Calculated properties

1. RhGa3 [Cmcm], r2SCAN structure, axes a < c < b: HSE06 hybrid DFT G/A (ballistic) across (111) 0.423 ×10¹⁵ S/m²
2. InF3(01-12), reaction InBr2* + F* → In vacancy + InFBr2(g) at a top In atom (originally bonded to 6 F), 1.17 nm² cell: rev-vdW-DF2//r2SCAN+rVV10 (remark: not checked against measurements; a state may be metastable) desorption energy (E_des) of the etch product 3.30 eV
3. amorphous InGaZnO4 (a-InGaZnO4), O atom (bonded to 1 Ga and 3 Zn; 2.44 Å from the defect) at an O vacancy holding one H (charge -1; as H on metal; the missing O was bonded to 3 In and 1 Zn; nearest metals Zn at 1.5 Å, Zn at 1.7 Å, Zn at 1.8 Å, Zn at 2.4 Å and Zn at 3.2 Å): r2SCAN meta-GGA (remark: such values missed their lab check; a learned potential made the glass; metals trap two of the electrons, and in HSE06 such forms are almost never as stable as charge +1; includes a lasting rearrangement of the glass) C_Q(¹⁷O) 3.30 MHz, electric field gradient asymmetry parameter 0.69
4. Y substituting for Hf paired with an O vacancy at the 180° domain wall on (100) in polar orthorhombic (Pca2₁) HfO2, with the tetragonal pattern reversed and the polar layers in register, charge +1, defect at (0, 0, 0) and (-0.25, -0.25, 0.25) of the non-polar parent's cell, 3-fold O site, one defect per 51 Å² of wall, wall moving with oxygen crossing the cation plane: PBEsol on r2SCAN+rVV10 geometries (remark: not checked against measurements) barrier to domain-wall motion in the defect-free reference, same wall area 0.103 eV
5. an isolated pair of neutral Li and Cu atoms, lowest electronic state found, relative to the separate atoms: scalar-relativistic ωB97M-V (remark: not checked against measurements) E_int at R = 0.3 Å 728.6 eV, E_int at R = 0.35 Å 493.5 eV, E_int at R = 0.4 Å 348.6 eV, E_int at R = 0.45 Å 254.7 eV, E_int at R = 0.5 Å 190.6 eV, E_int at R = 0.6 Å 110.0 eV
6. non-crystalline In–Ga–Zn oxide with [In]:[Ga]:[Zn] = 2:1:2, O atom (neighbours Ga at 1.81 Å (which has 5 O), Ga at 1.83 Å (3 O), Zn at 2.04 Å (5 O); 2.73 Å from the defect) at an O vacancy (charge +1; the missing O was bonded to 1 In and 2 Ga; nearest metals Ga at 1.6 Å, Ga at 2.0 Å, In at 2.5 Å, Zn at 3.4 Å and Zn at 3.5 Å): HSE06 on r2SCAN geometries (remark: not checked against measurements; a learned potential made the glass; the structure isn't a minimum in HSE06; it may ionize in a larger cell; this form is never the stable one in HSE06) contact hyperfine parameter for O-17 -50.4 MHz, ¹⁷O hyperfine tensor eigenvalue closest to zero -40.0 MHz, principal value of A(¹⁷O) with the second-largest magnitude -40.5 MHz, principal value of A(¹⁷O) with the largest magnitude -70.8 MHz
7. otherwise hydrogen-terminated 4H-SiC(000-1) surface with steps one bilayer high, reaction CH3* + H* → CH2* + H2(g) (elimination from an adsorbed fragment; the group's H leaves with the other site's H, and its C atom bonds to that site) at two neighbouring atoms of a step's edge (Si-CH3 and Si-H), 2.62 nm² surface cell: rev-vdW-DF2//r2SCAN+rVV10 (remark: not checked against measurements) forward reaction barrier, Ea,fwd 3.74 eV, energy barrier of the reverse surface reaction, from adsorbed products 1.27 eV
8. polar o-HfO2 with 9.38% of the cations replaced by Co and 4.69% of the O sites left vacant as compensation, σ = 0, Hf29Co3O61 SQS (one configuration), lowest path found for P reversal of 32 f.u., no constraint on the path: r2SCAN meta-GGA (remark: not checked against measurements) polarization switching barrier 18.7 meV per formula unit
9. antipolar orthorhombic (Pbca) HfO2 with La on 12.5% of the cation sites and compensating vacancies on 3.12% of the O sites, stress-free, one quasi-random Hf28La4O62 cell: HSE06 on r2SCAN+rVV10 geometries (remark: not checked against measurements) shift of the highest occupied level from its position in the polar Pca2_1 phase, using anion alignment -0.15 eV, E_CBM − E_CBM(polar Pca21 phase), aligned at the anions -0.32 eV
10. amorphous In-Ga-Zn oxide (In:Ga:Zn = 3:1:1), O atom (neighbours In at 2.01 Å (which has 5 O), In at 2.08 Å (6 O), In at 2.16 Å (5 O); 2.69 Å from the defect) at an O vacancy (charge +2; the missing O was bonded to 2 In and 2 Zn; nearest metals Zn at 2.2 Å, In at 2.4 Å, In at 2.5 Å, Zn at 2.7 Å and Ga at 3.4 Å): r2SCAN with a full core hole (remark: such values missed their lab check; a learned potential made the glass) oxygen K-edge absorption threshold shift ΔE relative to the same atom in the absence of the defect -0.32 eV, E_centroid(with defect) − E_centroid(without defect) for the same atom's O K-edge absorption 0.03 eV
11. reaction CuO(iPr-amd)* → Cu(iPr-amd)* + O* on Cu(111), iPr-amd: N,N'-diisopropylacetamidinate: RPBE//rev-vdW-DF2 (remark: this method puts whole depositions too far uphill) energy of reaction with all species adsorbed separately 0.29 eV
12. Ar + Zn system (two neutral atoms in free space), lowest-lying state found, central collision (b = 0), energy in the centre-of-mass frame: scalar-relativistic PBE0 (remark: not checked against measurements) distance of closest approach at 1000 eV 0.507 angstrom, distance of closest approach at 3000 eV 0.3368 angstrom
13. monoclinic ZrO2 [P21/c], Cu on Zr's site, charge -3: r2SCAN meta-GGA QTAIM charge of a single Zr atom 3.0 Å away from the defect centre 2.63 e, QTAIM charge of a single O atom 3.0 Å away from the defect centre -1.32 e, O Bader charge averaged over 2 atoms located 3.1 Å from the center of the defect -1.32 e, QTAIM charge of a single Zr atom 3.3 Å away from the defect centre 2.65 e, QTAIM charge of a single Zr atom 3.4 Å away from the defect centre 2.64 e, Zr Bader charge averaged over 3 atoms located 3.5 Å from the center of the defect 2.64 e
14. the reaction CH3NC(CH3)(O)NCH3* → Me-amd* + O* on Ru(10-11), Me-amd: N,N'-dimethylacetamidinate: rev-vdW-DF2 dTS(C-O), breaking bond 1.77 angstrom, ν‡ (magnitude of the imaginary frequency, fixed slab) 490 cm⁻¹, net charge on the adsorbate at the saddle point (Bader partitioning) -1.15 e, zero-point energy contribution to the forward activation barrier -0.05 eV
15. diffusion of the Si vacancy along the coincidence interface of B20 CoSi(001) with Ti(0001), commensurate 6:15 supercell, rotated 0°, with Ti strained 3.4%/-0.5%: r2SCAN meta-GGA (remark: this method missed its lab check; an idealized interface; metastable, as the host can rebuild around the defect; the host has moments that may be an artifact; not relaxed in its magnetic state; the interface was relaxed in a higher electronic state) segregation energy relative to the same defect in bulk CoSi (negative = favourable) -0.56 eV
16. amorphous GaZnO_x (Ga/Zn = 1/1), O atom (bonded to 3 Zn; 2.97 Å from the defect) at an O vacancy holding two H (charge +2; as one H on metal and a hydroxyl; the missing O was bonded to 2 Ga and 1 Zn; nearest metals Ga at 1.7 Å, Ga at 2.1 Å, Zn at 2.2 Å, Zn at 3.3 Å and Zn at 3.5 Å): r2SCAN meta-GGA (remark: such values missed their lab check; a learned potential made the glass) C_Q(¹⁷O) 4.80 MHz, electric field gradient asymmetry parameter 0.25
17. third transition state in the aqueous cleavage of the W-O bond of WO2(OH)-OWO2OH (a cluster model of WO3) by Cl⁻, 3 further explicit waters, etchant at 1 mol/L, a path on which the metal first binds the new group; at this point: W-O breaks: ωB97M-V/SMD//B3LYP-D4 IAO charge on the central W atom 1.98 e, IAO-derived partial atomic charge on the O being displaced -0.82 e
18. fluorinated rutile GeO2(110), with 5.6 terminal F and 5.6 bridging F per nm², etch step *GeF2 + HCl(g) → *GeF2-Cl + H (on 1 O) (HCl splitting its H-Cl bond), at a site with one Ge that starts bonded to O at 1.84, O at 1.84, O at 1.86, O at 1.86, F at 1.92 and F at 1.92 Å, 1.07 nm² cell: r2SCAN+rVV10 (remark: not checked against measurements; other bonds change too; sensitive to the slab's thickness; the product isn't quite the equation's) product energy minus the sum of the isolated reactant energies 1.95 eV
19. gas-phase reaction Sn(NEtMe)4 → Sn(NHMe)(NEtMe)3 + C2H4: transition-state theory on ωB97M-V//PBE0-D3(BJ) (remark: not checked against measurements) log10(k∞/s⁻¹) at 200 °C -16.2, log10(k∞/s⁻¹) at 300 °C -11.0, log10(k∞/s⁻¹) at 400 °C -7.4
20. exchange reaction SiH2Cl2(g) + AlH3(g) → SiH3Cl(g) + AlH2Cl(g): r2SCAN-D4//ωB97X-D3(BJ) (remark: not checked against measurements) heat of reaction ΔH at 298 K -71.3 kJ mol⁻¹
21. CH2NH2(ads) → CH2(ads) + NH2(ads) on mixed-terminated (N/Ti) TiN(100): r2SCAN+rVV10//rev-vdW-DF2 (remark: the same calculation in rev-vdW-DF2 missed its lab check) forward activation barrier from the adsorbed reactant 1.42 eV
22. a-SiCN:H (39 at.% H, Si36N22C28H54), one Cl2 molecule, most stable site in a single supercell, center 2.85 Å from the nearest unperturbed host atom, shortest guest–host distance d(Cl–H) = 2.44 Å: PBE0-D3(BJ) on r2SCAN+rVV10 geometries (remark: not checked against measurements; the glass is a bond-switching model; for the intact gas, which may also react with the glass) gas insertion energy E_ins (w.r.t. the free gas, negative for binding) -0.45 eV
23. extra Pb atom in porous organosilicate glass (SiCOH) with two methyl groups to three Si, EF = Eg/2 above the VBM: PBEsol on r2SCAN geometries (remark: not checked against measurements; the glass is a bond-switching model; a higher charge may be more stable) equilibrium charge state 1 e
24. SiH3Cl* → SiH3* + Cl* on Si-terminated C54-TiSi2(111) (8.8 preadsorbed Si/nm²), surface cell area 1.36 nm²: r2SCAN+rVV10//rev-vdW-DF2 (remark: the same calculation in rev-vdW-DF2 missed its lab check on clean surfaces' barriers) forward activation barrier from the adsorbed reactant 0.63 eV, reverse activation barrier from the separately adsorbed products 1.23 eV, transition-state energy referenced to the vapour-phase reactant 0.31 eV